{"compound": "lanthanum zirconate pyrochlore", "system": "zirconium-site lutetium (Lu_Zr), substituted fraction x = 1/8", "method": "DFT-r2SCAN", "total magnetic moment per cell [μB]": 1, "largest local magnetic moment (spin contribution) [μB]": 0.109}
{"compound": "HfTi2Se6", "space_group": "P-31m", "method": "HSE06+D3(BJ)", "remark": "doubtful: it includes the strain energy of another functional's geometry", "formation energy [eV atom⁻¹]": -1.34}
{"compound": "ditungsten trinitride", "space_group": "P6_3/mmc", "system": "nitrogen-site sulfur (S_N) (3-fold site), substituted fraction x = 1/24", "method": "r2SCAN+rVV10", "density of electronic states g(E) within roughly 0.4 eV on either side of the Fermi level [states/eV per atom]": 0.315}
{"compound": "Sr5Mg4Zn", "space_group": "P4/mmm", "method": "MACE-MPA-0 (machine-learned potential)", "remark": "without LO-TO splitting", "highest phonon wavenumber at q = 0 (without LO–TO splitting) [cm-1]": 160}
{"compound": "TlMnSbI6", "space_group": "P312", "system": "(11-20)-oriented surface, slab thickness = 11.3 Å", "method": "r2SCAN+rVV10", "largest local magnetic moment (spin contribution) [μB]": 4.593}
{"compound": "Ga6Al2As3Sb5", "space_group": "Pm", "system": "neutral antimony-on-aluminum antisite defect (Sb_Al) (next to 3 As and 1 Sb), 32-atom cell, chemical potentials of the pure elements", "method": "DFT (LDA)", "remark": "doubtful: it includes the strain energy of another functional's geometry", "E_form [eV]": 1.96}
{"compound": "CaAg2GeSi", "space_group": "I4mm", "system": "(1 0 0)-oriented surface, slab thickness = 6.4 Å", "method": "DFT-r2SCAN", "WF [eV]": 4.00}
{"compound": "HfZr2N", "space_group": "R-3m", "system": "(11-20) surface, 9.6 Å film", "method": "DFT-HSE06", "density of electronic states g(E) within roughly 0.2 eV on either side of the Fermi level [states/eV per atom]": 0.697}
{"compound": "Ru3CoNiAl5", "space_group": "P4mm", "system": "neutral ruthenium vacancy (V_Ru) (next to 8 Al, 1 Co and 5 Ru), 40-atom cell, chemical potentials of the pure elements", "method": "r2SCAN-L", "remark": "doubtful: it includes the strain energy of another functional's geometry", "E_form [eV]": 1.33}
{"compound": "Ti4SnPN2", "space_group": "P-6m2", "method": "DFT-PBEsol", "density of electronic states g(E) within roughly 0.4 eV on either side of the Fermi level [states/eV per atom]": 0.521}
{"compound": "Cd4HgS3Te2", "space_group": "Cm", "system": "neutral tellurium vacancy (V_Te) (site 1 of 2), 30-atom host supercell", "method": "DFT-r2SCAN", "computed energy gap between occupied and unoccupied states [eV]": 0.000}
{"compound": "zinc-blende magnesium selenide", "space_group": "F-43m", "system": "magnesium-site manganese (Mn_Mg), substituted fraction x = 1/27", "method": "vdW-DF2", "energy of substitution [eV]": 1.92}
{"compound": "chloromagnesite (magnesium dichloride)", "system": "2D slab, 1 ML", "method": "HLE16", "computed band gap [eV]": 7.68, "lab value": "bulk MgCl2 (R-3m): band gap = 9.2 eV"}
{"compound": "La3Se4", "space_group": "I-43d", "system": "Br substituting for Se, 1 in 16", "method": "optB88-vdW", "density of electronic states g(E) within roughly 0.4 eV on either side of the Fermi level [states/eV per atom]": 0.610}
{"compound": "Nb4V2C3", "system": "(10-10) film, about 9 Å thick ({11-20} on the underlying hexagonal axes), with W for the outermost Nb", "method": "DFT-PBEsol", "magnetic moment per atom [μB per atom]": 0.11}
{"compound": "AlTaSe3S", "space_group": "C2/m", "method": "HSE06+D3(BJ)", "computed band gap [eV]": 0.00}
{"compound": "Pt4Ag5", "space_group": "I4/mmm", "method": "r2SCAN+SOC", "density of electronic states g(E) within roughly 0.2 eV on either side of the Fermi level [states/eV per atom]": 0.562}
{"compound": "MnPd4Cu4", "system": "slab model of the (110) surface, thickness t ≈ 11 Å (ordered-cell indices)", "method": "DFT-PBEsol", "magnetic moment per atom [μB per atom]": 0.48}
{"compound": "L12 VIr3", "system": "vanadium-site platinum (Pt_V), substituted fraction x = 1/8", "method": "r2SCAN+rVV10", "density of electronic states g(E) within roughly 0.4 eV on either side of the Fermi level [states/eV per atom]": 0.665}
{"compound": "BaCaMnTe3", "space_group": "Cmcm", "system": "Bi substituting for Te (6-fold site), 1 in 18", "method": "DFT-r2SCAN", "remark": "not the ground state", "total magnetic moment per cell [μB]": 29, "largest local magnetic moment (spin contribution) [μB]": 4.457}
{"compound": "KTlTe2", "space_group": "I4/mcm", "system": "tellurium-site antimony (Sb_Te), substituted fraction x = 1/16", "method": "DFT-r2SCAN", "cell parameter a [Å]": 8.714, "lattice parameter c [Å]": 7.536, "average distance from the dopant site to its 2 nearest neighbors [Å]": 2.886, "volume change per atom [%]": -0.113}
{"compound": "Ba5As2", "space_group": "P-1", "system": "neutral As vacancy, 28-atom cell, As-rich", "method": "SevenNet-l3i5 (machine-learned potential)", "E_form [eV]": 2.98}
{"compound": "Co8N", "space_group": "Fm-3m", "system": "(1 1 1)-oriented surface, slab thickness = 16.4 Å", "method": "DFT-r2SCAN", "density of electronic states g(E) within roughly 0.2 eV on either side of the Fermi level [states/eV per atom]": 0.798, "spin polarisation near the Fermi level [%]": -71.35, "largest local magnetic moment (spin contribution) [μB]": 2.086}
{"compound": "In6PAs4Sb", "space_group": "P3m1", "system": "neutral In vacancy (site 2 of 6), 36-atom cell", "method": "PBE0", "remark": "doubtful: the moment doesn't fit the electron count, so bands are partly filled on this k-mesh", "computed largest gap near EF [eV]": 0.379, "computed energy gap between occupied and unoccupied states [eV]": 0.000, "total magnetic moment per cell [μB]": 2, "largest local magnetic moment (spin contribution) [μB]": 0.393}
{"compound": "FeRhCu2", "space_group": "I-4m2", "method": "DFT-HSE06", "computed band gap [eV]": 0.00}
{"compound": "mercury chromite", "space_group": "Fd-3m", "system": "mercury-site indium (In_Hg), substituted fraction x = 1/4", "method": "DFT-HSE06", "remark": "doubtful: the moment doesn't fit the electron count, so bands are partly filled on this k-mesh", "computed largest gap near EF [eV]": 2.218, "computed energy gap between occupied and unoccupied states [eV]": 0.000, "total magnetic moment per cell [μB]": 24.5, "largest local magnetic moment (spin contribution) [μB]": 2.963}
{"compound": "RuPdGa2", "space_group": "Fm-3m", "system": "neutral palladium-on-gallium antisite defect (Pd_Ga), 32-atom cell, chemical potentials of the pure elements", "method": "MS0", "remark": "doubtful: it includes the strain energy of another functional's geometry", "E_form [eV]": 0.59}
{"compound": "Rb2PdCl3I", "space_group": "Amm2", "system": "neutral chlorine vacancy (V_Cl) (site 1 of 2), 28-atom host supercell", "method": "PBE0", "remark": "doubtful", "computed largest gap near EF [eV]": 2.300}
{"compound": "LiBeN", "space_group": "P2_1/c", "system": "(0 0 1)-oriented surface, slab thickness = 4.7 Å", "method": "DFT-PBEsol", "E_vac − E_VBM [eV]": 5.00}
{"compound": "CdZnGeO4", "space_group": "I2_12_12_1", "method": "DFT-PBEsol", "computed largest gap near EF [eV]": 1.488, "computed energy gap between occupied and unoccupied states [eV]": 1.488}
{"compound": "Mg3ZrIr4", "space_group": "Im-3m", "method": "vdW-DF-cx", "density of electronic states g(E) within roughly 0.4 eV on either side of the Fermi level [states/eV per atom]": 0.357}
{"compound": "Ti2MoAl5", "space_group": "P4/mmm", "system": "neutral molybdenum vacancy (V_Mo), 32-atom host supercell", "method": "DFT-r2SCAN", "mean outward relaxation of the nearest neighbours around the defect [Å]": -0.011, "largest displacement magnitude among host-lattice atoms [Å]": 0.058}